{"formula": "3C-SiC", "sg": "F-43m, No. 216", "case": "N_i, net charge: +1, unpaired electrons: 2, free-carrier scattering omitted", "xc": "PBEsol (partly with r2SCAN force constants) + T-matrix and Boltzmann transport", "remark": "the same calculation in r2SCAN missed its lab check on dopants that give free carriers; the defect's scattering is probably a little low; leaves out scattering by the defect's spin or reorientation; may not be converged in the phonon mesh; from a small supercell, whose images affect the defect strongly", "defect density required to reduce the lattice thermal conductivity by 10% at 300 K [cm⁻³]": 3.7e+18, "defect density required to reduce the lattice thermal conductivity by 50% at 300 K [cm⁻³]": 7.2e+19}